Simulation summary

compound & symmetry & system & theory & E$_{ads}$(H) with this run's functional [eV] \\
\hline
Cu2CdO4 & I41/a & (211) surface & r²SCAN & -2.97 \\